Computed values

When an In atom (bonded to 6 O; 3.83 Å from the defect) at an O vacancy holding two H (charge 0; as two H on metals; the missing O was bonded to 2 Ga and 1 Zn; nearest metals Ga at 1.9 Å, Zn at 2.1 Å, Ga at 2.2 Å, In at 3.4 Å and Ga at 3.7 Å) in amorphous InGaZnO4 of low density (5.24 g/cm³) is calculated with r2SCAN (remark: such values missed their lab check, which had only other elements; a learned potential made the glass; the sign means little, as η is near 1), the quadrupole coupling C_Q of ¹¹⁵In is 195 MHz and the field-gradient asymmetry η is 0.97.